Simulation summary

Q: What does DFT-r2SCAN give for LaMgSn2 (P4/mmm)?
A: The unscreened free-electron (Drude) plasma energy is 6.25 eV, the minimum unscreened plasma energy over polarizations is 5.49 eV, the lowest plasmon excitation energy is 12.84 eV, the localised surface plasmon Q factor (−ε_1/ε_2) for 633 nm light is 0.61, the solar absorptivity of the opaque material is 31 % and the daylight transmission at 10 nm thickness is 29 %.

Q: What does DFT-r2SCAN give for tetragonal Hf4Fe5Al (#123)?
A: The Al-site V_zz is -0.28 ×10²¹ V/m², the η_Q(Al) is 0.00, the magnitude of C_Q(Al) is 0.977 MHz and the Al NQR frequency ν_NQR (highest line) is 0.293 MHz.